Calculated properties

Within rev-vdW-DF2, carbon on the nitrogen site (site 1 of 3) in YScN2 (C2) (site fraction 1/24) (remark: doubtful: it includes the strain energy of another functional's geometry) is found to have a substitution energy of 4.07 eV.
Within PBEsol, stannite Zn2CuGaSe4 is found to have a density of 5.466 g/cm³, a mean distance to the nearest neighbour of 2.410 Å, a lattice constant a of 5.615 Å, a lattice constant c of 11.18 Å and a mean distance from Zn to its 4 nearest neighbours of 2.440 Å.
Within r2SCAN+D3(BJ), TaNb2MoS8 (P-6m2) (remark: doubtful: the run may have ended in a false, metastable or unconverged electronic or spin state) is found to have a density of states within about 0.4 eV of the Fermi level of 0.520 states/eV per atom and a largest spin moment on one atom of 0.001 μB.
Tl2CrF6 (P-3m1) was studied in r²SCAN, where its net moment equals 0.22 μB/atom.
Tellurium on the selenium site (next to 2 Cu and 3 Sc) in ScCuSe2 (P2/m) (site fraction 1/16) was studied in r²SCAN (remark: doubtful: it includes the strain energy of another functional's geometry), where its substitution energy equals 0.95 eV.
Within r2SCAN+D4, the (001) surface of Ba3Si2As4 (C2/c) (12.9 Å film) is found to have an ionization energy of 3.85 eV.
Within HSE06, HfCuSi2(100) (P4/nmm) (film thickness 5.5 Å) (remark: doubtful: it includes the strain energy of another functional's geometry) is found to have a surface energy of 2.16 J/m2.
Within r²SCAN, a neutral gallium vacancy (8-fold site) in InGa2Sn (P4/nmm) (supercell size: 32 atoms, reference: pure elements) is found to have a defect formation energy of -0.01 eV.
Boron on the nitrogen site in MAX-phase Zr2InN (site fraction 1/8) was studied in MS0, where its density of states within about 0.4 eV of the Fermi level equals 0.374 states/eV per atom.
Within HSE12s, Y3Co2Sn3 (C2/m) is found to have a density of states within about 0.2 eV of the Fermi level of 0.445 states/eV per atom.
A nanosheet of SnPO3F (P2_1/c) (1L) was studied in vdW-DF-cx, where its electron affinity equals 3.06 eV.
Within r²SCAN, a neutral In-on-Ga antisite (site 3 of 5) in In2Ga5AlP8 (P3m1) (48-atom cell) is found to have a mean outward shift of the defect site's first shell of neighbours of 0.143 Å and a largest shift of a host atom of 0.172 Å.
A neutral copper vacancy (site 2 of 5) in SrMgCu10 (Pmmm) (supercell size: 24 atoms, reference: pure elements) was studied in MACE-MPA-0 (machine-learned potential), where its defect formation energy equals 0.97 eV.
Within PET-OMAD-S (machine-learned potential), CuAuAl2Se4 (I-4) is found to have an energy of formation of -0.51 eV/atom.
Within HSE06, Zr2AuAg(110) (P4/mmm) (film thickness 8.6 Å) is found to have a work function of 3.69 eV.
Sc5RhAu4 (P4/mmm) was studied in PBEsol, where its bulk modulus equals 123 GPa.